Simulation summary

TiCu3Al [Cmcm]
functional: GGA-PBEsol
density of states within about 0.2 eV of the Fermi level: 0.443 states/eV per atom
shear modulus (Hill average): 60.16 GPa
Young's modulus (Hill average): 159.4 GPa
Poisson's ratio (Hill average): 0.325
longitudinal speed of sound in a polycrystal: 5.810 km/s
transverse speed of sound in a polycrystal: 2.959 km/s

Ir-Sn compound IrSn2 [Fm-3m, no. 225], biaxially strained by -0.8% in the (001) plane
functional: HSE
density of states within about 0.2 eV of the Fermi level: 0.344 states/eV per atom
mean Fermi velocity: 8.988 10⁵ m/s

PdCoO2 delafossite, sheared by +3% between the [1-100] and [0001] axes
functional: r²SCAN
density of states within about 0.2 eV of the Fermi level: 0.123 states/eV per atom
energy relative to the unstrained cell: 1.762 meV/atom
shear stress: 1.842 GPa

Ag-Sn compound Ag8Sn [I4/mmm, no. 139]
functional: LAK
remark: doubtful
density of states within about 0.2 eV of the Fermi level: 0.223 states/eV per atom